Computed values

When a surface O atom (bonded to H and 3 Al; 0.1 Å below the adsorbate-free surface's top heavy atom) beside reacted H2Se (split into HSe (on Al) and H (on O)) on bare α-Al2O3(0001) (coverage 0.73 per nm²) is calculated with r2SCAN ΔSCF on r2SCAN+rVV10 geometries (remark: its lab check passed, but had no case like this; other products may be lower), the core-level O 1s binding energy (from the vacuum level of the adsorbate-free surface, calibrated to one measured line) is 537.80 eV, the core-level O 1s binding-energy shift (relative to the substrate's own line) is 2.46 eV, the initial-state part of the O 1s shift (relative to the substrate's own line) is 1.81 eV and the final-state (screening) part of the O 1s shift (relative to the substrate's own line) is 0.65 eV.
We ran PBEsol ΔSCF on r2SCAN+rVV10 geometries on a surface O atom (bonded to H and Si; donating an H bond to O; 2.5 Å below the adsorbate-free surface's top heavy atom) beside reacted EtCOOH (split into C3H5O2 (on Si) and H (on O)) on dried amorphous SiO2 surface with strained, exposed Si and a free OH density of 1.4 nm⁻² (0.69 nm⁻² coverage) (remark: its lab check passed, but had no case like this; one small patch, and a learned potential made the glass; the surface is metastable, as it has a lower form; other products may be lower) and found that its core-level O 1s binding energy (from the vacuum level of the adsorbate-free surface, calibrated to one measured line) is 537.77 eV and its core-level O 1s binding-energy shift (relative to the substrate's own line) is -0.40 eV.
When a surface O atom (bonded to H and Hf, and to Hf of the adsorbate; donating an H bond to I; 0.1 Å above the adsorbate-free surface's top heavy atom) beside the adsorbed product of the step O-H* + HfI4 → O-HfI3* + HI on hydroxylated m-HfO2(-111) with terminal and bridging OH coverages of 2.3 and 2.3 nm⁻² (0.76 nm⁻² coverage) is calculated with HSE06 ΔSCF on r2SCAN+rVV10 geometries (remark: its lab check passed, but had no case like this; the product may have lower forms), the core-level O 1s binding energy (from the vacuum level of the adsorbate-free surface, calibrated to one measured line) is 536.74 eV and the core-level O 1s binding-energy shift (relative to the substrate's own line) is 1.54 eV.